| crystal | space group | method | result |
|---|---|---|---|
| gallium chromium sulfide (GaCrS3) | C2/c, No. 15 | DFT (r2SCAN) | V/N 19 Å3/atom |
| In2MnBr6Cl2 | C2/m, No. 12 | r2SCAN+U+rVV10 | conduction-band effective mass 0.45 mₑ |
| CaPt4Au | F-43m | DFT (r2SCAN) | Vzz(Ca) 0.00 ×10²¹ V/m² |
| Hf2CoIr | Fm-3m | DFT (r2SCAN) | unscreened Drude plasma frequency ħω_p 3.14 eV; lowest-energy plasmon 16.14 eV; absorptance averaged over the solar spectrum in the opaque limit 49 %; daylight transmittance of a 10 nm film 24 %; mean interband ε″ (800–2500 nm) 25 |
| TiI2O6F2 | P2_1, No. 4 | r2SCAN+rVV10 | mean atoms-in-molecules (AIM) charge on Ti 2.46 e; mean atoms-in-molecules (AIM) charge on I 2.81 e; mean atoms-in-molecules (AIM) charge on O -1.11 e; mean atoms-in-molecules (AIM) charge on F -0.71 e |
| tantalum iridium boride (TaIrB3) | Cmcm, No. 63 | DFT (r2SCAN) | average Bader volume of Ta 11.2 Å3; average Bader volume of Ir 14.4 Å3; average Bader volume of B 7.3 Å3 |
| hafnium nitride (Hf6N) | P-31m, No. 162 | DFT (r2SCAN) | formation energy -0.6 eV atom⁻¹ |
| strontium platinum copper germanide (Sr2PtCu3Ge4) | P-4m2, No. 115 | DFT (r2SCAN) | real relative permittivity (n² − k²) at 633 nm -10; absorptive part ε2 of the complex permittivity for 633 nm light 9.8 |